Calculated properties

crystal; symmetry; functional; shear modulus μ [GPa]; modulus of elasticity [GPa]
zinc-blende beryllium polonide; F-43m; r2SCAN+rVV10; 35; 86